| Compound | System | Theory | Remark | Core-level Hf 4f7/2 binding energy (from the vacuum level of the adsorbate-free surface, calibrated to one measured line) [eV] |
|---|---|---|---|---|
| bare, unpassivated (001) surface of the monoclinic polymorph of HfO$_2$ | surface Hf atom (bonded to 5 O, and to 2 O of the adsorbate; 0.8 Å below the adsorbate-free surface's top heavy atom) beside reacted Si(OEt)4 (split into C6H15O3Si (on Hf and O) and C2H5O (on Hf)), coverage 0.95 × 10¹⁴ cm⁻² | HSE06 ΔSCF on r2SCAN+rVV10 geometries | its lab check passed, but had no case like this; the surface is metastable, as it has a lower form; its calibration, in a metal, may not carry over; other products may be lower; less sure for a transition metal in a compound | 22.34 |